First-principles data

CH<sub>3</sub>CHOH adsorbed on the (0001) surface of ruthenium precovered with 1.3 dmbd per nm², 1.59 nm² cell, dmbd: 2,3-dimethylbutadiene by rev-vdW-DF2 => shortest bond from adsorbate C to surface Ru 2.13 Å, shortest bond from adsorbate H to surface Ru 1.97 Å, shortest bond from adsorbate O to surface Ru 2.26 Å, longest C-H bond length within the adsorbate 1.16 Å, C-C bond length within the adsorbate 1.52 Å, C-O bond length within the adsorbate 1.49 Å
CHCHCHCHCHC adsorbed on Al/Ru-terminated RuAl(110) by rev-vdW-DF2 => shortest bond from adsorbate C to surface Ru 1.89 Å, shortest bond from adsorbate C to surface Al 2.42 Å, longest C-C bond length within the adsorbate 1.52 Å